CsRbRhF<sub>6</sub> (P3m1) was studied in r2SCAN meta-GGA, where its E<sub>f</sub> equals -2.46 eV per atom.

W2Co (I4/mcm) was studied in r2SCAN meta-GGA, where its PDOS(E<sub>F</sub>) of tungsten 5d orbitals per eV per atom of W equals 0.70 and its PDOS(E<sub>F</sub>) of cobalt 3d orbitals per eV per atom of Co equals 0.74.

CuMg6ZnO8 (P4/mmm) was studied in r2SCAN+U, where its mean Bader atomic volume of copper equals 8.5 Å³, its mean Bader atomic volume of magnesium equals 4.5 Å³, its mean Bader atomic volume of zinc equals 8.4 Å³ and its mean Bader atomic volume of oxygen equals 13.3 Å³.

Y<sub>3</sub>In<sub>4</sub> (Immm) was studied in r2SCAN meta-GGA, where its J<sub>s</sub> equals 0.063 T and its spin polarization at E<sub>F</sub> equals 27 %.